Calculated properties

According to PBEsol+DMFT, VPt₂Se₃Te₃ [Cm] has a maximum long-time d-shell magnetic moment in the paramagnetic phase of 2.054 Bohr magnetons and a largest instantaneous d-shell moment m_inst of 2.537 Bohr magnetons.
At the LDA level, TaRuCoGa [F-43m] shows a mean atomic volume of 13.3 Å³ per atom.
According to MGGAC, Ti₂Hf₂O₇ [C2/m] has a largest local spin magnetic moment μ_spin of 0.916 Bohr magnetons.
According to r2SCAN, MgCdGe₂As₄ [C2] (C2 ordering) has a CBM effective mass of 0.06 m_e.
According to PBEsol, Fe2PtPd2Ni2 [C2/m] has a net magnetic moment μ of 1.18 μB per atom.
At the PET-OMat-S (machine-learned potential) level, TiCo₈ [I4/mmm] (under uniaxial strain of -1.6% in the [001] direction) shows a strain-induced change in total energy of 1.135 meV per atom and a longitudinal stress in uniaxial tension (+) or compression (−) of -2.038 GPa.
According to PBEsol, MnFe₂Al₃ [Cmmm] (pressurized to 6 GPa) has a unit cell dimension a of 3.981 Å, a cell parameter along the b axis of 12.02 Å, a length of lattice vector c of 2.883 Å, a calculated density of 5.961 g/cc, an average distance from each atom to its closest neighbor of 2.435 Å and a shortest Mn nearest-neighbour distance of 2.458 Å.
At the PET-MAD-S 1.6 (machine-learned potential) level, La8Hg2Ag [C2/m] (remark: doubtful: it relaxed to a cell whose proportions differ from the given one's by over 8%; without LO-TO splitting) shows a highest-frequency Γ mode without LO–TO splitting of 119 cm⁻¹.
At the HSE06 level, Fe3Co3Pt2 [Fmmm] shows a DOS within ~0.2 eV of EF of 0.221 states/eV per atom, an electron spin polarization in an energy window around EF of -36.32 % and a largest local spin magnetic moment μ_spin of 3.378 Bohr magnetons.
At the r2SCAN level, PtCoAl [Pnma] (remark: doubtful) shows a lowest optical phonon frequency at Γ (imaginary shown as negative) of -147.8 cm⁻¹.
According to BLYP, Cs₂SnBr₄I₂ [I4/mmm] (remark: without LO-TO splitting) has a highest-frequency Γ mode without LO–TO splitting of 172 cm⁻¹.
According to r2SCAN, ordered InP₀.₅As₀.₅ [P-3m1] (P-3m1 configuration, 25% heteroatomic pairs) has a DOS within ~0.4 eV of EF of 0.330 states/eV per atom and an energy relative to the P-3m1 ordering with 12% unlike pairs of -0.328 meV per atom.